Computed values

[DSH] α-WO3 (P4/ncc), substitutional Ni on the W site, 12.5% Ni-doped: total magnetic moment per cell = 2 Bohr magnetons
[PBEsol] FeIr3 (P4/mmm), substitutional Pb on the Ir site (site 2 of 2), sublattice concentration 1/24 (remark: doubtful): total magnetic moment per cell = 0.421 Bohr magnetons
[PBEsol] Zn7SSe6 (Imm2), neutral Zn monovacancy (site 4 of 4), 28-atom simulation cell (remark: doubtful): total magnetic moment per cell = 0.236 Bohr magnetons, highest spin moment of any atom = 0.068 Bohr magnetons
[r²SCAN+rVV10] Ni4ZnO5 (C2/m), neutral O monovacancy (next to 4 Ni and 2 Zn), 30-atom simulation cell (remark: not the ground state): total magnetic moment per cell = 22.06 Bohr magnetons, highest spin moment of any atom = 1.682 Bohr magnetons
[vdW-DF2] YBiV2O8 (I-4m2), substitutional H on the O site (site 2 of 2), 12.5% H-doped: total magnetic moment per cell = 1 Bohr magnetons, highest spin moment of any atom = 0.814 Bohr magnetons
[LDA] orthorhombic MgSiO3 perovskite, substitutional C on the O site (4-fold site), sublattice concentration 1/24: total magnetic moment per cell = 1.999 Bohr magnetons, highest spin moment of any atom = 0.767 Bohr magnetons
[PBEsol] wolframite-type NiMoO4, substitutional F on the O site (next to 1 Mo and 2 Ni), sublattice concentration 1/16 (remark: not the ground state): total magnetic moment per cell = 7 Bohr magnetons, highest spin moment of any atom = 1.413 Bohr magnetons
[r2SCAN] GdNbO4 (C2/c), Pt substituting for Nb, 1 in 4: total magnetic moment per cell = 29 Bohr magnetons, highest spin moment of any atom = 6.936 Bohr magnetons
[HSEsol] La3TiAl2O9 (Cmmm), neutral La monovacancy (site 2 of 2), 30-atom simulation cell: total magnetic moment per cell = 1 Bohr magnetons, highest spin moment of any atom = 0.204 Bohr magnetons
[r²SCAN+rVV10] Lu2SiO5 (P21/c), substitutional Ni on the Si site, sublattice concentration 1/4: total magnetic moment per cell = 2 Bohr magnetons, highest spin moment of any atom = 1.209 Bohr magnetons
[r2SCAN] Rb2AgFeF6 (Fm-3m), substitutional Hg on the Ag site, sublattice concentration 1/4 (remark: not the ground state; doubtful): total magnetic moment per cell = 19 Bohr magnetons
[r²SCAN+rVV10] H2MnPO5 (C2/c), substitutional N on the O site (next to 1 P), sublattice concentration 1/20 (remark: not the ground state): total magnetic moment per cell = 15 Bohr magnetons, highest spin moment of any atom = 3.440 Bohr magnetons
[rev-vdW-DF2] fergusonite LuNbO4 (C2/c), substitutional Br on the O site (4-fold site), sublattice concentration 1/16: total magnetic moment per cell = 1 Bohr magnetons, highest spin moment of any atom = 0.679 Bohr magnetons
[PBEsol] benitoite-type BaSi4O9, substitutional Co on the Si site (6-fold site), sublattice concentration 1/8: total magnetic moment per cell = 1 Bohr magnetons, highest spin moment of any atom = 0.721 Bohr magnetons
[PBEsol] β-FeSO4, neutral O monovacancy (1-fold site), 48-atom simulation cell: total magnetic moment per cell = 32 Bohr magnetons, highest spin moment of any atom = 3.454 Bohr magnetons
[r2SCAN] Cd2ZnS2Se (Cm), substitutional Au on the Zn site, sublattice concentration 1/5: total magnetic moment per cell = 0.999 Bohr magnetons, highest spin moment of any atom = 0.252 Bohr magnetons
[LDA] rock-salt SnTe, substitutional Ta on the Sn site, sublattice concentration 1/16 (remark: doubtful: the moment doesn't fit the electron count, so bands are partly filled on this k-mesh): total magnetic moment per cell = 2.086 Bohr magnetons, highest spin moment of any atom = 1.791 Bohr magnetons
[r2SCAN] Mg2InCr3S8 (R-3m), substitutional Ag on the Mg site, sublattice concentration 1/4 (remark: not the ground state): total magnetic moment per cell = 17 Bohr magnetons, highest spin moment of any atom = 2.911 Bohr magnetons
[SCAN+rVV10] SrV2O5 (P21/m), substitutional Y on the Sr site, sublattice concentration 1/4 (remark: doubtful): total magnetic moment per cell = 0.004 Bohr magnetons, highest spin moment of any atom = 1.215 Bohr magnetons
[N12] wurtzite-derived Mg2PN3, substitutional Re on the Mg site, sublattice concentration 1/16: total magnetic moment per cell = 3 Bohr magnetons
[optB86b-vdW+U] Mn2O3 (Ia-3), neutral H interstitial, 40-atom cell: total magnetic moment per cell = 63 Bohr magnetons, highest spin moment of any atom = 4.029 Bohr magnetons
[PBEsol] In4GaAs5 (Cm), neutral In monovacancy (site 4 of 4), 30-atom simulation cell (remark: doubtful): total magnetic moment per cell = 0.172 Bohr magnetons, highest spin moment of any atom = 0.012 Bohr magnetons
[r2SCAN] rhombohedral BaTiO3 (R3m), Co substituting for Ti, 1 in 9: total magnetic moment per cell = 5 Bohr magnetons, highest spin moment of any atom = 3.108 Bohr magnetons
[HSE06] Ba3MnSb2O6 (P-3), substitutional K on the Ba site (9-fold site), sublattice concentration 1/9: total magnetic moment per cell = 14.69 Bohr magnetons, highest spin moment of any atom = 4.370 Bohr magnetons